DFT results

BaCd2P2(10-11) surface (P-3m1), t_film = 3.4 Å | DFT (PBE) | ionization potential 3.91 eV
β-InSe (P63/mmc), sheet, 3 layers | r²SCAN+D3(BJ) | ionization potential 5.79 eV
hexagonal diamond Sn (P63/mmc), (0001) surface, 11.4 Å film, hydrogen-capped | revPBE+D3(BJ) | ionization potential 4.28 eV
PtSSe2SiTe (Cm), ultrathin sheet, 2-layer | DFT (PBE) (remark: doubtful) | ionization potential 5.66 eV
2H-SiC (P63mc), (11-20) surface, 9.2 Å film, hydrogen-capped | HSE06@PBE | ionization potential 5.70 eV
AlN3Sc2(110) surface (I4/mmm), t_film = 8.8 Å | DFT (PBE) | ionization potential 3.61 eV
In2S3 (R-3m), sheet, 1 layer | revPBE+D3 | ionization potential 6.73 eV
Ge5SSe2Te2 (Cm), (010) surface, 4.0 Å film | DFT-LDA | ionization potential 5.15 eV